Within MACE-MPA-0+D3(BJ) (machine-learned potential), ZnIn2GeO6 in R3, no. 146 is found to have an elastic constant C44 of 50.34 GPa, a Poisson's ratio (Hill average) of 0.314, a longitudinal speed of sound in a polycrystal of 5.735 km/s, a transverse speed of sound in a polycrystal of 2.989 km/s and an elastic Debye temperature of 442.1 K. Within PBEsol, Ba3NiNb2O9 (barium nickel niobate) in P-3m1, no. 164 (remark: doubtful) is found to have a hole mass (harmonic mean over directions) of 3.727 m_e. Within PET-OMat-S (machine-learned potential), zinc-blende SiSn ((111) plane strained biaxially by +1.5%, remaining dimensions unchanged) is found to have a lowest optical phonon at the zone centre (negative if imaginary) of 323.4 cm⁻¹. LiNbIrIn in F-43m, no. 216 was studied in vdW-DF-C09, where its hole mass (harmonic mean over directions) equals 0.253 m_e, its shear modulus (Hill average) equals 78.15 GPa, its Young's modulus (Hill average) equals 204.4 GPa, its elastic constant C11 equals 242.5 GPa and its elastic constant C12 equals 144.9 GPa. Within r²SCAN, Ta3HgN in Cmcm, no. 63 is found to have a density of 16.16 g/cm³, a mean distance to the nearest neighbour of 2.281 Å, a lattice constant a of 3.034 Å, a lattice constant b of 11.19 Å, a lattice constant c of 9.167 Å and a mean distance from the Hg site to its 8 nearest neighbours of 2.925 Å. Within LDA (VWN), LiZrRhSi in F-43m, no. 216 is found to have a mean electron mass of 0.45 m_e. Al5GaN5As in P1, no. 1 (-2.4% (001) biaxial strain) was studied in PET-MAD-S 1.6 (machine-learned potential), where its volume equals 11.8 Å³/atom. Within MGGAC, InGaSTe in Ima2, no. 46 (under an applied pressure of 3 GPa) is found to have a calculated smallest direct gap of 0.516 eV. AgSn in P6/mmm, no. 191 was studied in vdW-DF-cx (remark: doubtful: it includes the strain energy of another functional's geometry), where its energy of formation equals 0.09 eV/atom. Within r²SCAN, weberite-type La3NbO7 in Pnma, no. 62 is found to have a lowest optical phonon at the zone centre (negative if imaginary) of 31.49 cm⁻¹, a mean electronic relative permittivity of 4.579 and a long-wavelength refractive index (mean over directions) of 2.140. PtNi7 in Cmmm, no. 65 was studied in PBEsol+DMFT, where its largest lasting moment of a d shell in the paramagnet equals 0.324 μB, its largest instantaneous moment of a d shell equals 1.046 μB and its mass enhancement of the quasiparticles equals 2.120. Within HSE06, La2TaNbN4O2 in Pm, no. 6 (in the unit cell of Y2TaNbN4O2) (remark: doubtful) is found to have a mean electron mass of 0.75 m_e.